{"compound": "monoclinic (P21/c) HfO2 with C on 6.25% of the cation sites", "system": "stress-free, one quasi-random Hf30C2O64 cell", "method": "r²SCAN+rVV10", "mean Born charge of carbon [e]": 2.67, "mean Born charge of hafnium [e]": 5.09, "mean Born charge of oxygen [e]": -2.47}
{"compound": "ZrO₂ (Pca2₁) doped with C at 3.12% of the cation sublattice", "system": "stress-free, one quasi-random Zr31CO64 cell", "method": "r²SCAN+rVV10", "mean Born charge of carbon [e]": 2.54, "mean Born charge of zirconium [e]": 5.35, "mean Born charge of oxygen [e]": -2.63}